orthorhombic Cd2S4Si (Pnma, #62) | evGW0 from r2SCAN | least direct gap by evGW0: 3.24 eV
Ga3PSe3 (C2221) | r2SCAN+rVV10 | net moment: 0.0 μB per atom